First-principles data

Within DFT-LDA, CdS (P63/mmc) is found to have a theoretical energy gap of 0.40 eV. In experiments on CdS (phase not stated), the band gap is 2.4 eV (bulk crystal).